## tetragonal Sr2HfTaO6 in P4/mmm
DFT (PBE) results
electronic density of states near the Fermi level (within about 0.2 eV): 0.237 states/eV per atom

## orthorhombic MgZnO2 in Pmc2_1, +1% uniaxial strain along [100]
AM05 results
E_strained − E_unstrained: 0.430 meV per atom
uniaxial stress (+ tensile, − compressive): 1.106 GPa

## trigonal NbWS4 in P-3m1
PBE+D3(BJ) results
crystal density: 6.229 g/cm3
average distance from each atom to its closest neighbor: 2.434 angstrom
a-axis length: 3.224 angstrom
c lattice constant: 23.98 angstrom
average nearest-neighbor distance at the 6-coordinate Nb site: 2.449 angstrom

## trigonal Zn2SSe in P3m1, +2% biaxial strain in the (0001) plane
PBE0@PBE results
computed band gap Eg: 3.00 eV

## AlNbAs2Br2, freestanding sheet, +0.8% biaxial strain in its plane
HSE06@PBE results
computed band gap Eg: 1.13 eV

## cubic Fe7W in Im-3m, +1.5% shear strain between [110] and [001]
EAM (force field) results
E_strained − E_unstrained: 1.106 meV per atom
shear component of the stress tensor: 1.955 GPa

## orthorhombic WMo in Cmmm
PET-OMat-S (machine-learned potential) results
lowest optical phonon frequency at Γ (imaginary shown as negative): 137.4 cm-1

## hexagonal tungsten trisulphide in P6/mmm
LAK results
electronic density of states near the Fermi level (within about 0.4 eV): 0.473 states/eV per atom

## trigonal Sn6O in P-31m
GFN1-xTB (tight binding) results
single-crystal elastic constant C44: 28.82 GPa

## tetragonal strontium aluminum niobate in P4/mmm, -3% biaxial strain in the (100) plane
DFT (PBEsol) results
remark: doubtful
conduction-band effective mass: 0.39 m0

## rhombohedral In2AlGaNAs3 in R3m
MACE-MPA-0 (machine-learned potential) results
E_f: -0.10 eV atom⁻¹

## hexagonal Hf4AlN3 in P6_3/mmc, +1% biaxial strain in the (0001) plane
DFT (PBEsol) results
electronic density of states near the Fermi level (within about 0.4 eV): 0.237 states/eV per atom